Relaxed structures from a DFT study of these cases:
- MoO2Cl2 adsorbed on a full inhibitor layer of butanethiol (bound by BuSH → C4H9S* + ½ H2; 5.9 per nm²) on bare Mo(110)
- the reaction [C4H9S]* + MoO2Cl2 → Cl* + [C4H9S]MoO2Cl at a full inhibitor layer of butanethiol (bound by BuSH → C4H9S* + ½ H2; 5.9 per nm²) on bare Mo(110)
- the reaction MoO2Cl2 → MoO2Cl2* (between the inhibitors) at a full inhibitor layer of butanethiol (bound by BuSH → C4H9S* + ½ H2; 5.9 per nm²) on bare Mo(110)
- the reaction MoO2Cl2 → MoO2Cl* + Cl* at a full inhibitor layer of butanethiol (bound by BuSH → C4H9S* + ½ H2; 5.9 per nm²) on bare Mo(110)
- MoO2Cl2 adsorbed on a full inhibitor layer of butanethiol (bound by BuSH → C4H9S* + ½ H2; 5.9 per nm²), less one molecule per cell, on bare Mo(110)
- the reaction MoO2Cl2 → MoOCl2* + O* at a full inhibitor layer of butanethiol (bound by BuSH → C4H9S* + ½ H2; 5.9 per nm²), less one molecule per cell, on bare Mo(110)
- the reaction MoO2Cl2 → MoO2Cl2* (between the inhibitors) at a full inhibitor layer of butanethiol (bound by BuSH → C4H9S* + ½ H2; 5.9 per nm²), less one molecule per cell, on bare Mo(110)
- the reaction [C4H9S]* + MoO2Cl2 → Cl* + [C4H9S]MoO2Cl* at a full inhibitor layer of butanethiol (bound by BuSH → C4H9S* + ½ H2; 5.9 per nm²), less one molecule per cell, on bare Mo(110)

They can include metastable forms and reference structures, such as a clean host or a free molecule. Learned potentials proposed many of the starting structures, and made any amorphous part.

A slab (C32Cl2H72Mo89O2S8, net moment 0.7 μB), relaxed in r2SCAN+rVV10 with the first 44 atoms held:
205
Lattice="12.9631 0 0 -6.1003 11.8623 0 0 0 30" pbc="T T F"
Mo 6.482 0 6
Mo 9.15 0.539 6
Mo 11.819 1.078 6
Mo 1.525 1.618 6
Mo 4.194 2.157 6
Mo 6.863 2.696 6
Mo 9.532 3.235 6
Mo -0.762 3.774 6
Mo 1.906 4.314 6
Mo 4.575 4.853 6
Mo 7.244 5.392 6
Mo -3.05 5.931 6
Mo -0.381 6.47 6
Mo 2.288 7.01 6
Mo 4.957 7.549 6
Mo 7.625 8.088 6
Mo -2.669 8.627 6
Mo 0 9.166 6
Mo 2.669 9.706 6
Mo 5.338 10.245 6
Mo -4.957 10.784 6
Mo -2.288 11.323 6
Mo 0 0 8.223
Mo 2.669 0.539 8.223
Mo 5.338 1.078 8.223
Mo 8.007 1.618 8.223
Mo 10.676 2.157 8.223
Mo 0.381 2.696 8.223
Mo 3.05 3.235 8.223
Mo 5.719 3.774 8.223
Mo 8.388 4.314 8.223
Mo -1.906 4.853 8.223
Mo 0.763 5.392 8.223
Mo 3.431 5.931 8.223
Mo 6.1 6.47 8.223
Mo 8.769 7.01 8.223
Mo -1.525 7.549 8.223
Mo 1.144 8.088 8.223
Mo 3.813 8.627 8.223
Mo 6.482 9.166 8.223
Mo -3.813 9.706 8.223
Mo -1.144 10.245 8.223
Mo 1.525 10.784 8.223
Mo 4.194 11.323 8.223
Mo 11.798 1.092 10.436
Mo 6.839 2.721 10.442
Mo 1.885 4.344 10.431
Mo 7.263 5.364 10.429
Mo 2.314 7 10.43
Mo 4.975 7.548 10.45
Mo 7.608 8.096 10.443
Mo -2.656 8.61 10.446
Mo 0.007 9.169 10.448
Mo 2.648 9.722 10.432
Mo 5.359 10.22 10.426
Mo -2.312 11.345 10.42
Mo 0.398 11.847 10.431
Mo 9.134 0.538 10.453
Mo 1.543 1.611 10.45
Mo 4.184 2.169 10.456
Mo 9.555 3.238 10.499
Mo -0.771 3.754 10.466
Mo 4.552 4.859 10.465
Mo -3.042 5.942 10.46
Mo -0.393 6.46 10.503
Mo -4.957 10.78 10.461
Mo -1.161 10.279 12.545
Mo 5.31 1.057 12.558
Mo 7.973 1.601 12.586
Mo 0.396 2.725 12.587
Mo 3.043 3.272 12.625
Mo 0.845 5.432 12.589
Mo 6.133 6.452 12.577
Mo 8.767 6.987 12.591
Mo 1.185 8.061 12.596
Mo 3.82 8.645 12.555
Mo -3.809 9.689 12.565
Mo 4.219 11.272 12.569
Mo 6.834 11.842 12.556
Mo 10.636 2.086 12.71
Mo 5.757 3.767 12.711
Mo 8.368 4.307 12.653
Mo 3.438 5.921 12.664
Mo -1.466 7.592 12.744
Mo 2.631 0.517 12.758
Mo -1.908 4.852 12.792
Mo 6.496 9.156 12.759
Mo 1.509 10.77 12.764
S 5.047 7.642 14.346
S 0.059 9.29 14.338
S 9.025 0.342 14.354
S 3.994 1.94 14.363
S -1.03 3.228 14.42
S -2.79 6.473 14.442
S -4.859 10.951 14.376
S 7.216 3.578 14.673
H 7.449 5.736 15.782
H 1.417 0.696 16.105
C 7.234 4.725 16.138
H -2.672 8.108 16.135
C 9.028 0.465 16.201
H 11.924 1.726 16.23
C 4.144 2.294 16.175
C -0.979 2.816 16.217
H 4.316 3.373 16.223
C -2.72 7.019 16.205
C 5.022 7.555 16.192
H 2.231 9.305 16.238
C 0.113 9.522 16.169
C -4.775 11.471 16.157
H 6.167 1.606 16.259
H 1.154 2.977 16.295
H 7.137 7.932 16.274
H 0.061 10.605 16.301
H -2.711 10.932 16.334
H 4.998 11.779 16.318
H 9.082 1.539 16.388
H 4.969 6.493 16.438
H 8.05 0.108 16.528
H -0.625 6.64 16.469
H 4.082 8.019 16.493
H 3.164 2.088 16.606
H 6.23 4.703 16.57
H 9.278 6.742 16.634
H -0.803 9.082 16.567
H -5.746 11.219 16.587
H 11.08 3.22 16.678
H 9.258 4.285 16.666
H 1.363 7.844 16.66
H 6.145 9.31 16.716
C 6.23 8.222 16.822
C 1.358 8.933 16.788
H 3.908 10.508 16.809
H 4.99 0.449 16.872
C 5.251 1.511 16.852
C 0.291 3.295 16.892
H 0.328 4.388 16.912
C -3.636 10.827 16.914
C 4.069 11.589 16.869
H -1.672 5.343 17.015
C -1.569 6.431 16.987
H -3.83 9.755 17.008
C 8.263 4.184 17.117
H 8.088 3.109 17.231
H 2.897 0.641 18.192
H 5.701 3.094 18.23
C 10.31 0.172 18.326
H 10.435 1.262 18.346
H 0.405 1.64 18.252
C 5.479 2.024 18.272
C 0.386 2.733 18.309
H 6.379 6.731 18.348
C 6.356 7.82 18.289
C 1.464 9.297 18.267
C -3.463 11.446 18.301
H 8.431 5.883 18.447
C -1.526 6.974 18.414
H -1.429 8.064 18.381
H 1.485 10.388 18.362
H 7.54 1.379 18.483
H 2.529 3.021 18.527
C 8.248 4.807 18.508
H 8.497 8.121 18.468
H 3.599 9.089 18.463
H 6.31 11.556 18.535
H -1.464 10.657 18.594
H 0.571 6.512 18.743
H 4.553 1.947 18.85
O 4.327 5.185 18.816
H 2.713 7.61 18.82
H 5.453 8.109 18.833
H 0.562 8.966 18.791
H -4.419 11.431 18.833
H -0.526 2.986 18.863
H 7.248 4.702 18.943
H -2.484 6.775 18.907
C 2.693 8.698 18.926
H 3.276 11.829 18.86
C 6.588 1.293 19.011
H 10.284 4.255 19.015
C 7.574 8.402 18.985
H 7.536 9.492 19.013
H 6.361 0.23 19.118
C 1.605 3.233 19.067
H 5.234 10.298 19.135
C -2.41 10.736 19.138
C 5.368 11.377 19.057
H 1.568 4.314 19.208
C -0.395 6.375 19.235
C 9.275 4.162 19.428
H -0.541 5.303 19.378
H -2.733 9.725 19.393
H 9.068 3.097 19.56
H 6.722 1.704 20.013
H 7.637 8.036 20.011
H 2.735 8.926 19.992
H 1.681 2.772 20.054
H -2.214 11.271 20.069
H 5.474 11.771 20.069
H -0.327 6.83 20.224
H 9.274 4.627 20.415
Mo 4.499 5.294 20.518
O 5.86 6.198 20.985
Cl 4.573 3.201 21.474
Cl 2.579 6.104 21.494

A slab (C32Cl2H72Mo89O2S8), relaxed in r2SCAN+rVV10 with the first 44 atoms held:
205
Lattice="12.9631 0 0 -6.1003 11.8623 0 0 0 30" pbc="T T F"
Mo 6.482 0 6
Mo 9.15 0.539 6
Mo 11.819 1.078 6
Mo 1.525 1.618 6
Mo 4.194 2.157 6
Mo 6.863 2.696 6
Mo 9.532 3.235 6
Mo -0.762 3.774 6
Mo 1.906 4.314 6
Mo 4.575 4.853 6
Mo 7.244 5.392 6
Mo -3.05 5.931 6
Mo -0.381 6.47 6
Mo 2.288 7.01 6
Mo 4.957 7.549 6
Mo 7.625 8.088 6
Mo -2.669 8.627 6
Mo 0 9.166 6
Mo 2.669 9.706 6
Mo 5.338 10.245 6
Mo -4.957 10.784 6
Mo -2.288 11.323 6
Mo 0 0 8.223
Mo 2.669 0.539 8.223
Mo 5.338 1.078 8.223
Mo 8.007 1.618 8.223
Mo 10.676 2.157 8.223
Mo 0.381 2.696 8.223
Mo 3.05 3.235 8.223
Mo 5.719 3.774 8.223
Mo 8.388 4.314 8.223
Mo -1.906 4.853 8.223
Mo 0.763 5.392 8.223
Mo 3.431 5.931 8.223
Mo 6.1 6.47 8.223
Mo 8.769 7.01 8.223
Mo -1.525 7.549 8.223
Mo 1.144 8.088 8.223
Mo 3.813 8.627 8.223
Mo 6.482 9.166 8.223
Mo -3.813 9.706 8.223
Mo -1.144 10.245 8.223
Mo 1.525 10.784 8.223
Mo 4.194 11.323 8.223
Mo 9.153 0.537 10.439
Mo 11.813 1.114 10.405
Mo 1.572 1.615 10.45
Mo -0.749 3.767 10.44
Mo 1.902 4.317 10.433
Mo 4.577 4.828 10.375
Mo 7.258 5.375 10.427
Mo 9.902 5.938 10.415
Mo 4.953 7.535 10.438
Mo 7.579 8.12 10.398
Mo -2.652 8.619 10.435
Mo 5.352 10.233 10.435
Mo -4.955 10.787 10.43
Mo 6.513 0.003 10.464
Mo 4.191 2.135 10.482
Mo 6.877 2.7 10.457
Mo 9.534 3.239 10.533
Mo -0.377 6.463 10.537
Mo 2.277 7.019 10.472
Mo -0.015 9.175 10.482
Mo 2.641 9.692 10.503
Mo -2.279 11.341 10.451
Mo 12.95 -0.001 12.541
Mo 5.784 3.795 12.506
Mo 3.537 5.807 12.513
Mo 8.675 7.053 12.5
Mo -3.832 9.697 12.516
Mo 4.29 11.418 12.536
Mo 0.44 2.715 12.568
Mo 6.107 6.527 12.587
Mo -1.082 10.285 12.584
Mo 2.613 0.46 12.735
Mo 5.317 1.005 12.651
Mo 10.68 2.121 12.702
Mo 8.429 4.437 12.734
Mo -1.803 4.759 12.72
Mo 0.78 5.418 12.73
Mo -1.697 7.506 12.704
Mo 3.813 8.714 12.665
Mo 7.964 1.613 12.765
Mo 3.071 3.177 12.787
Mo 6.446 9.2 12.751
Mo 1.644 10.798 12.759
Mo 1.016 8.039 12.883
O 2.289 9.159 14.055
S 9.804 6.044 14.312
S -4.987 10.789 14.342
S 9.105 0.23 14.428
S -0.936 3.218 14.417
S 7.115 3.279 14.373
O 0.974 6.498 14.384
S -0.713 8.859 14.433
S 3.843 1.585 14.486
Mo 2.863 7.139 14.514
S 5.35 7.803 14.585
Cl 3.43 4.77 14.907
C 6.856 3.68 16.142
C 9.443 6.419 16.091
H -3.546 7.512 16.102
H 2.92 10.419 16.099
H 1.003 0.368 16.22
C -0.73 2.992 16.238
H 1.33 3.548 16.16
H 6.832 4.77 16.152
H 8.422 6.063 16.217
H -0.205 7.436 16.219
C -0.671 8.424 16.216
H 6.924 8.665 16.171
C -5.127 11.14 16.167
C 2.878 11.509 16.178
C 3.58 1.813 16.31
C 5.932 8.235 16.303
H 11.058 0.006 16.443
H -0.584 1.915 16.357
H 3.59 2.897 16.442
H 5.852 3.332 16.387
H 2.572 1.466 16.533
H -1.716 8.35 16.516
H -3.074 10.639 16.538
H 6.834 10.815 16.452
H 8.902 3.278 16.603
H 0.285 4.856 16.623
H 5.234 9.011 16.627
H 1.895 11.802 16.554
H 5.613 1.238 16.712
H -1.672 3.265 16.715
H 1.108 9.489 16.698
C 0.448 3.782 16.763
H -1.548 5.944 16.805
Cl 2.747 7.439 16.948
C 10.127 0.21 16.985
H 10.042 1.299 17.039
H 5.181 6.325 16.96
C -4.051 10.499 17.017
H 7.797 2.021 17.116
C 7.916 3.108 17.053
C -2.584 5.855 17.137
H -4.216 9.416 17.069
C 0.101 9.378 17.099
H -0.365 10.369 17.104
C 4.629 1.162 17.189
H 6.909 6.562 17.214
H 4.431 0.095 17.29
H 10.182 4.791 17.272
C 5.934 7.054 17.267
C 0.721 3.474 18.233
H 2.745 4.259 18.219
H 0.984 2.412 18.335
H -2.574 7.643 18.319
H 4.254 10.41 18.33
H 2.243 0.297 18.364
H 4.878 2.894 18.428
C 7.868 3.717 18.45
H 8.033 4.796 18.374
H 0.513 7.765 18.435
C -4.048 11.084 18.429
C 4.117 11.496 18.392
C -2.755 6.576 18.474
C 0.191 8.806 18.515
H 12.289 0.211 18.625
C 4.663 1.828 18.564
C 5.671 7.452 18.719
H 6.504 9.447 18.677
H -0.198 3.611 18.815
C 1.828 4.348 18.807
H 1.551 5.404 18.775
H 9.168 6.495 18.807
H 4.639 7.802 18.8
H 6.865 3.598 18.869
H -2.033 10.469 18.928
H -5.044 10.983 18.863
H 3.166 11.645 18.915
H 6.662 1.138 19.031
H 3.666 1.791 19.017
H 9.903 3.197 18.973
H -0.798 8.795 18.98
H 2.19 9.427 18.999
H 7.67 8.206 19.13
C 11.352 0.269 19.183
H -0.783 6.094 19.227
C 6.626 8.516 19.235
H 5.744 6.552 19.34
H 11.158 1.326 19.371
C 8.895 3.097 19.384
C 1.182 9.55 19.396
C -3.035 10.435 19.356
H 0.96 10.618 19.436
C 5.68 1.204 19.506
H 8.707 2.03 19.522
H -3.282 9.386 19.535
C -1.822 6.054 19.557
H 5.386 0.193 19.79
H 2.056 4.081 19.841
H -2.052 5.018 19.812
H 5.403 11.639 20.146
H 6.449 8.743 20.288
H -3.003 10.937 20.325
H 5.792 1.787 20.423
H 8.886 3.569 20.368
H 1.172 9.167 20.419
H -1.904 6.648 20.47

A slab (C32Cl2H72Mo89O2S8), relaxed in r2SCAN+rVV10 with the first 44 atoms held:
205
Lattice="12.9631 0 0 -6.1003 11.8623 0 0 0 30" pbc="T T F"
Mo 6.482 0 6
Mo 9.15 0.539 6
Mo 11.819 1.078 6
Mo 1.525 1.618 6
Mo 4.194 2.157 6
Mo 6.863 2.696 6
Mo 9.532 3.235 6
Mo -0.762 3.774 6
Mo 1.906 4.314 6
Mo 4.575 4.853 6
Mo 7.244 5.392 6
Mo -3.05 5.931 6
Mo -0.381 6.47 6
Mo 2.288 7.01 6
Mo 4.957 7.549 6
Mo 7.625 8.088 6
Mo -2.669 8.627 6
Mo 0 9.166 6
Mo 2.669 9.706 6
Mo 5.338 10.245 6
Mo -4.957 10.784 6
Mo -2.288 11.323 6
Mo 0 0 8.223
Mo 2.669 0.539 8.223
Mo 5.338 1.078 8.223
Mo 8.007 1.618 8.223
Mo 10.676 2.157 8.223
Mo 0.381 2.696 8.223
Mo 3.05 3.235 8.223
Mo 5.719 3.774 8.223
Mo 8.388 4.314 8.223
Mo -1.906 4.853 8.223
Mo 0.763 5.392 8.223
Mo 3.431 5.931 8.223
Mo 6.1 6.47 8.223
Mo 8.769 7.01 8.223
Mo -1.525 7.549 8.223
Mo 1.144 8.088 8.223
Mo 3.813 8.627 8.223
Mo 6.482 9.166 8.223
Mo -3.813 9.706 8.223
Mo -1.144 10.245 8.223
Mo 1.525 10.784 8.223
Mo 4.194 11.323 8.223
Mo 9.153 0.537 10.439
Mo 11.813 1.115 10.405
Mo -0.749 3.768 10.44
Mo 1.903 4.316 10.434
Mo 4.577 4.828 10.375
Mo 7.258 5.374 10.427
Mo 9.902 5.937 10.415
Mo 4.954 7.535 10.438
Mo 7.58 8.12 10.397
Mo -2.652 8.619 10.434
Mo 5.352 10.233 10.434
Mo -4.955 10.788 10.431
Mo 6.512 0.003 10.464
Mo 1.571 1.615 10.451
Mo 4.191 2.135 10.482
Mo 6.877 2.701 10.457
Mo 9.534 3.239 10.534
Mo -0.377 6.463 10.537
Mo 2.278 7.019 10.474
Mo -0.015 9.175 10.481
Mo 2.641 9.692 10.502
Mo -2.28 11.341 10.451
Mo 12.95 -0.001 12.541
Mo 5.786 3.795 12.508
Mo 3.542 5.805 12.515
Mo 8.675 7.053 12.5
Mo -3.835 9.698 12.516
Mo 4.29 11.418 12.535
Mo 5.315 1.006 12.65
Mo 0.439 2.716 12.569
Mo 6.109 6.526 12.586
Mo -1.083 10.286 12.583
Mo 2.612 0.461 12.736
Mo 10.68 2.121 12.701
Mo 8.431 4.437 12.736
Mo -1.8 4.757 12.721
Mo 0.782 5.421 12.728
Mo -1.7 7.509 12.703
Mo 3.811 8.712 12.665
Mo 7.964 1.612 12.765
Mo 3.072 3.176 12.787
Mo 6.445 9.2 12.75
Mo 1.644 10.801 12.758
Mo 1.011 8.044 12.881
O 2.285 9.161 14.053
S 9.805 6.042 14.312
S -4.989 10.787 14.344
S 9.109 0.23 14.43
S -0.94 3.213 14.419
S 7.118 3.278 14.374
O 0.974 6.502 14.381
S -0.718 8.859 14.431
S 3.843 1.584 14.488
Mo 2.862 7.141 14.51
S 5.351 7.801 14.583
Cl 3.43 4.774 14.911
C 6.847 3.665 16.145
C 9.428 6.405 16.09
H -3.577 7.497 16.106
H 2.914 10.41 16.092
H 0.994 0.363 16.224
C -0.739 2.99 16.24
H 1.317 3.564 16.165
H 6.815 4.755 16.163
H 8.412 6.032 16.207
H -0.203 7.433 16.21
C -0.678 8.417 16.211
H 6.924 8.66 16.171
C -5.131 11.135 16.169
C 2.873 11.499 16.176
C 3.567 1.813 16.311
C 5.931 8.231 16.301
H -0.585 1.914 16.361
H 3.572 2.897 16.442
H 5.845 3.309 16.381
H 2.558 1.462 16.526
H -1.724 8.331 16.506
H -3.077 10.639 16.542
H 6.831 10.805 16.453
H 1.888 11.792 16.548
H 4.952 11.848 16.463
H 8.894 3.264 16.609
H 0.259 4.862 16.625
H 5.233 9.008 16.626
H 5.598 1.236 16.729
H 11.279 3.257 16.714
H 1.088 9.495 16.707
C 0.432 3.79 16.767
H -1.562 5.95 16.819
Cl 2.746 7.46 16.944
C 10.117 0.195 16.994
H 10.037 1.285 17.048
H 5.178 6.321 16.956
C -4.054 10.496 17.02
H 7.789 2.008 17.122
C 7.907 3.094 17.057
C -2.6 5.852 17.144
H -4.216 9.413 17.072
C 0.081 9.373 17.102
H -0.396 10.359 17.11
C 4.61 1.167 17.201
H 6.906 6.557 17.211
H 4.41 0.101 17.312
H 10.177 4.786 17.281
C 5.932 7.049 17.264
C 0.706 3.486 18.237
H 2.723 4.286 18.223
H 0.977 2.427 18.341
H -2.61 7.644 18.318
H 4.217 10.394 18.341
H 2.235 0.295 18.368
H 4.86 2.909 18.425
H 8.024 4.784 18.376
H 0.506 7.757 18.429
C -4.057 11.082 18.432
C 4.087 11.48 18.402
C 7.857 3.706 18.454
C -2.787 6.576 18.476
C 0.167 8.793 18.514
C 4.638 1.846 18.57
H 12.263 0.173 18.663
C 5.669 7.445 18.717
H 6.49 9.445 18.678
H -0.216 3.617 18.818
C 1.805 4.371 18.809
H 1.52 5.424 18.773
H 9.133 6.49 18.8
H 4.636 7.791 18.799
H 6.854 3.589 18.872
H -2.044 10.468 18.949
H -5.056 10.983 18.86
H 3.132 11.637 18.914
H 3.638 1.819 19.016
H 9.891 3.184 18.981
H -0.827 8.762 18.969
H 2.149 9.447 19.023
H 6.63 1.147 19.058
H 7.664 8.21 19.125
C 11.319 0.244 19.206
C 6.619 8.514 19.233
H -0.819 6.108 19.252
H 5.746 6.545 19.337
H 11.134 1.304 19.387
C 8.882 3.085 19.39
C 1.135 9.545 19.411
C -3.051 10.432 19.367
C 5.645 1.225 19.526
H 8.692 2.019 19.529
H -3.298 9.383 19.542
H 0.893 10.609 19.462
C -1.862 6.064 19.571
H 5.342 0.22 19.819
H 2.034 4.11 19.845
H -2.088 5.028 19.829
H 5.35 11.617 20.173
H 6.443 8.737 20.288
H -3.029 10.934 20.336
H 5.754 1.818 20.436
H 8.872 3.558 20.374
H 1.123 9.151 20.43
H -1.957 6.662 20.48

A slab (C32Cl2H72Mo89O2S8), relaxed in r2SCAN+rVV10 with the first 44 atoms held:
205
Lattice="12.9631 0 0 -6.1003 11.8623 0 0 0 30" pbc="T T F"
Mo 6.482 0 6
Mo 9.15 0.539 6
Mo 11.819 1.078 6
Mo 1.525 1.618 6
Mo 4.194 2.157 6
Mo 6.863 2.696 6
Mo 9.532 3.235 6
Mo -0.762 3.774 6
Mo 1.906 4.314 6
Mo 4.575 4.853 6
Mo 7.244 5.392 6
Mo -3.05 5.931 6
Mo -0.381 6.47 6
Mo 2.288 7.01 6
Mo 4.957 7.549 6
Mo 7.625 8.088 6
Mo -2.669 8.627 6
Mo 0 9.166 6
Mo 2.669 9.706 6
Mo 5.338 10.245 6
Mo -4.957 10.784 6
Mo -2.288 11.323 6
Mo 0 0 8.223
Mo 2.669 0.539 8.223
Mo 5.338 1.078 8.223
Mo 8.007 1.618 8.223
Mo 10.676 2.157 8.223
Mo 0.381 2.696 8.223
Mo 3.05 3.235 8.223
Mo 5.719 3.774 8.223
Mo 8.388 4.314 8.223
Mo -1.906 4.853 8.223
Mo 0.763 5.392 8.223
Mo 3.431 5.931 8.223
Mo 6.1 6.47 8.223
Mo 8.769 7.01 8.223
Mo -1.525 7.549 8.223
Mo 1.144 8.088 8.223
Mo 3.813 8.627 8.223
Mo 6.482 9.166 8.223
Mo -3.813 9.706 8.223
Mo -1.144 10.245 8.223
Mo 1.525 10.784 8.223
Mo 4.194 11.323 8.223
Mo 9.148 0.525 10.45
Mo 11.799 1.105 10.41
Mo 1.543 1.605 10.432
Mo 1.87 4.329 10.406
Mo 4.584 4.821 10.395
Mo 9.893 5.954 10.436
Mo 7.604 8.09 10.45
Mo -2.664 8.623 10.406
Mo 5.362 10.229 10.436
Mo -4.955 10.792 10.437
Mo -2.305 11.33 10.426
Mo 4.187 2.149 10.451
Mo 6.864 2.696 10.474
Mo 9.525 3.235 10.495
Mo -0.765 3.787 10.48
Mo 7.23 5.376 10.454
Mo -0.403 6.466 10.509
Mo 2.271 7.031 10.474
Mo 4.97 7.549 10.499
Mo 0.007 9.178 10.473
Mo 2.696 9.72 10.469
Mo 0.401 11.85 10.475
Mo 12.958 0.007 12.534
Mo 3.427 5.804 12.537
Mo -3.735 9.674 12.523
Mo 5.289 1.047 12.558
Mo 0.398 2.722 12.583
Mo 3.025 3.191 12.584
Mo 8.377 4.342 12.606
Mo 8.759 6.979 12.58
Mo -1.149 10.207 12.603
Mo 4.228 11.35 12.581
Mo 10.646 2.116 12.664
Mo 5.688 3.778 12.697
Mo -1.997 4.797 12.728
Mo 6.051 6.506 12.661
Mo -1.484 7.534 12.672
Mo 1.28 8.078 12.659
Mo 3.839 8.702 12.694
Mo 6.548 9.247 12.748
Mo 2.637 0.514 12.753
Mo 7.968 1.655 12.75
Mo 0.847 5.345 12.828
Mo 1.476 10.851 12.755
O 0.043 7.005 13.821
O 2.604 8.364 14.343
S -4.847 10.882 14.319
S 3.908 1.915 14.404
S -1.067 3.311 14.39
S 9.048 0.091 14.479
S 7.279 3.303 14.491
S -2.827 6.405 14.502
Mo 3.688 6.811 14.724
S 5.799 7.95 14.652
S 0.031 10.011 14.672
Cl 1.697 5.403 15.314
H 7.857 8.236 15.797
H -1.446 11.491 15.85
H 6.309 0.213 15.93
H 8.694 4.643 15.908
H -1.024 7.259 15.869
H -2.43 8.344 15.859
C -2.11 7.304 15.984
H 2.457 10.17 15.961
C -0.414 11.184 16.027
H 0.92 0.505 16.101
H 2.802 3.084 16.128
C 7.866 3.964 16.125
H 7.147 6.643 16.103
C 6.945 7.713 16.096
C -5.158 11.277 16.1
C 3.431 2.192 16.182
C -1.119 3.686 16.193
H -0.74 4.707 16.243
C 2.784 11.193 16.16
H 6.788 10.927 16.282
H 2.826 1.329 16.466
H 10.787 3.671 16.462
H 7.014 4.54 16.499
H 0.72 2.697 16.604
Cl 4.569 5.634 16.624
H 4.803 10.598 16.555
H 9.071 2.264 16.653
H 5.207 3.224 16.737
H 1.989 11.751 16.651
H -3.155 10.943 16.84
H -0.709 1.733 16.968
C -0.288 2.741 17.029
C 4.033 11.23 17.008
H 10.534 0.387 17.056
C 4.592 2.411 17.123
C 8.262 2.864 17.087
C -4.19 10.738 17.131
H 5.216 1.521 17.173
H 7.417 2.183 17.236
H -4.279 9.65 17.207
H -2.266 5.652 17.333
C -2.599 6.69 17.28
H 9.271 6.657 17.294
H 0.689 9.879 17.332
H 5.279 8.029 17.414
C 6.363 8.172 17.425
H -1.038 9.697 17.429
C -0.247 10.448 17.351
H 6.541 9.241 17.57
H 1.467 4.547 18.201
H 9.553 4.104 18.287
H -0.087 5.349 18.26
H 6.93 6.316 18.313
C 8.697 3.438 18.434
H 3.357 3.583 18.426
H -1.006 7.555 18.443
H 3.403 9.683 18.367
C 3.686 10.741 18.416
H 6.603 0.249 18.496
H 1.932 0.569 18.453
C 4.089 2.777 18.518
C -0.198 3.181 18.494
C -2.091 7.422 18.519
H -2.519 8.43 18.546
C -4.503 11.389 18.482
C 6.949 7.376 18.59
C -0.258 11.327 18.597
H -5.588 11.434 18.608
C 0.491 4.528 18.688
H 8.002 7.643 18.72
H -1.216 11.852 18.682
H 7.897 4.067 18.835
H 2.795 11.279 18.758
H -1.203 3.208 18.931
H 9.863 1.725 19.049
H 3.563 1.921 18.958
H 0.352 2.41 19.045
H 5.667 4.142 19.056
H 5.676 10.342 19.169
C 9.061 2.356 19.437
C 5.209 3.229 19.444
C 4.8 10.932 19.432
H 11.211 0.117 19.49
H 5.987 2.466 19.527
H 8.207 1.706 19.648
H -2.804 10.601 19.584
H 0.633 4.745 19.749
C -3.889 10.674 19.676
H -1.942 5.702 19.829
C -2.426 6.682 19.809
H 5.143 7.328 19.777
H -4.283 9.658 19.768
H 0.983 10.032 19.814
H 9.461 6.517 19.906
C 6.205 7.556 19.905
C 0.008 10.523 19.863
H -0.742 9.739 19.997
H 6.287 8.576 20.284
H 9.399 2.781 20.385
H 4.839 3.441 20.449
H 4.483 10.622 20.43
H -4.108 11.201 20.607
H 6.601 6.887 20.673
H -2.091 7.238 20.687
H -0.008 11.156 20.753
